Calculated properties

Ba₃MnThS₆ (space group R-3c, no. 167) by r2SCAN+rVV10 => ⟨V_Bader⟩(Ba) 26.2 Å^3, ⟨V_Bader⟩(Mn) 11.5 Å^3, ⟨V_Bader⟩(Th) 22.0 Å^3, ⟨V_Bader⟩(S) 29.9 Å^3
FePd₅Pt₂ (space group Pbam, no. 55) by r2SCAN meta-GGA => ⟨V_Bader⟩(Fe) 10.1 Å^3, ⟨V_Bader⟩(Pd) 14.6 Å^3, ⟨V_Bader⟩(Pt) 17.3 Å^3
TiRhIr (space group P6₃/mmc, no. 194) by r2SCAN meta-GGA => ⟨V_Bader⟩(Ti) 8.6 Å^3, ⟨V_Bader⟩(Rh) 16.1 Å^3, ⟨V_Bader⟩(Ir) 18.2 Å^3
Zr₃Ru (space group Cmcm, no. 63) by r2SCAN meta-GGA => ⟨V_Bader⟩(Zr) 19.3 Å^3, ⟨V_Bader⟩(Ru) 25.9 Å^3
La₂CF (space group R3m, no. 160) by r2SCAN meta-GGA => ⟨V_Bader⟩(La) 23.3 Å^3, ⟨V_Bader⟩(C) 17.4 Å^3, ⟨V_Bader⟩(F) 15.6 Å^3
Sb3As (space group Pmm2) by r2SCAN+rVV10 => ⟨V_Bader⟩(Sb) 28.8 Å^3, ⟨V_Bader⟩(As) 26.8 Å^3
Sn(BF₄)F (space group Cc, no. 9) by r2SCAN+rVV10 => ⟨V_Bader⟩(Sn) 23.4 Å^3, ⟨V_Bader⟩(B) 1.0 Å^3, ⟨V_Bader⟩(F) 14.6 Å^3
TlNdSe₂ (space group R-3m, no. 166) by r2SCAN+rVV10 => ⟨V_Bader⟩(Tl) 31.2 Å^3, ⟨V_Bader⟩(Nd) 20.1 Å^3, ⟨V_Bader⟩(Se) 35.1 Å^3
BaAgF₆ (space group P-1, no. 2) by r2SCAN meta-GGA => ⟨V_Bader⟩(Ag) 11.0 Å^3, ⟨V_Bader⟩(Ba) 23.0 Å^3, ⟨V_Bader⟩(F) 13.6 Å^3
MgCu₄Sb (space group F-43m, no. 216) by r2SCAN meta-GGA => ⟨V_Bader⟩(Mg) 6.0 Å^3, ⟨V_Bader⟩(Cu) 14.3 Å^3, ⟨V_Bader⟩(Sb) 24.6 Å^3
Cs₂Yb₂BiAs (space group P4mm, no. 99) by r2SCAN+rVV10 => ⟨V_Bader⟩(Cs) 43.4 Å^3, ⟨V_Bader⟩(Yb) 21.0 Å^3, ⟨V_Bader⟩(Bi) 58.1 Å^3, ⟨V_Bader⟩(As) 49.2 Å^3
Hf₆Sn₂B (space group P-62m, no. 189) by r2SCAN meta-GGA => ⟨V_Bader⟩(Hf) 17.6 Å^3, ⟨V_Bader⟩(B) 16.8 Å^3, ⟨V_Bader⟩(Sn) 28.3 Å^3
Sr₂MgUS₅ (space group Cmc2₁, no. 36) by r2SCAN meta-GGA => ⟨V_Bader⟩(Sr) 19.1 Å^3, ⟨V_Bader⟩(Mg) 6.1 Å^3, ⟨V_Bader⟩(U) 19.7 Å^3, ⟨V_Bader⟩(S) 31.3 Å^3
Zr₃Ni₂PtAl₃ (space group P-62m, no. 189) by r2SCAN meta-GGA => ⟨V_Bader⟩(Zr) 14.6 Å^3, ⟨V_Bader⟩(Ni) 22.8 Å^3, ⟨V_Bader⟩(Pt) 31.8 Å^3, ⟨V_Bader⟩(Al) 9.2 Å^3
Rb2MgZn3F12 (space group R-3m) by r2SCAN meta-GGA => ⟨V_Bader⟩(Rb) 29.7 Å^3, ⟨V_Bader⟩(Mg) 4.4 Å^3, ⟨V_Bader⟩(Zn) 7.5 Å^3, ⟨V_Bader⟩(F) 14.9 Å^3
CoCN2 (space group P63/mmc) by r2SCAN meta-GGA => ⟨V_Bader⟩(Co) 9.2 Å^3, ⟨V_Bader⟩(C) 6.0 Å^3, ⟨V_Bader⟩(N) 12.8 Å^3
CaCuAl₃ (space group Pnma, no. 62) by r2SCAN meta-GGA => ⟨V_Bader⟩(Ca) 14.4 Å^3, ⟨V_Bader⟩(Cu) 26.3 Å^3, ⟨V_Bader⟩(Al) 17.0 Å^3
Mn₂FeNi (space group P4mm, no. 99) by r2SCAN meta-GGA => ⟨V_Bader⟩(Mn) 12.9 Å^3, ⟨V_Bader⟩(Fe) 12.2 Å^3, ⟨V_Bader⟩(Ni) 13.1 Å^3
PdTi₃Se₆ (space group R-3, no. 148) by r2SCAN meta-GGA => ⟨V_Bader⟩(Pd) 17.1 Å^3, ⟨V_Bader⟩(Ti) 9.7 Å^3, ⟨V_Bader⟩(Se) 26.8 Å^3
Nb₅Co (space group Cmmm, no. 65) by r2SCAN meta-GGA => ⟨V_Bader⟩(Nb) 17.0 Å^3, ⟨V_Bader⟩(Co) 16.1 Å^3
calcium arsenate (space group R-3m, no. 166) by r2SCAN meta-GGA => ⟨V_Bader⟩(Ca) 12.0 Å^3, ⟨V_Bader⟩(As) 7.2 Å^3, ⟨V_Bader⟩(O) 14.1 Å^3
Cr₄AlB₆ MAB phase by r2SCAN meta-GGA => ⟨V_Bader⟩(Cr) 9.4 Å^3, ⟨V_Bader⟩(Al) 7.1 Å^3, ⟨V_Bader⟩(B) 8.1 Å^3
Na₂MgMn₂O₆ (space group C2/m, no. 12) by r2SCAN+U => ⟨V_Bader⟩(Na) 8.1 Å^3, ⟨V_Bader⟩(Mg) 4.4 Å^3, ⟨V_Bader⟩(Mn) 6.7 Å^3, ⟨V_Bader⟩(O) 14.1 Å^3
Hf₂Zn (space group I4/mmm, no. 139) by r2SCAN meta-GGA => ⟨V_Bader⟩(Hf) 18.4 Å^3, ⟨V_Bader⟩(Zn) 20.3 Å^3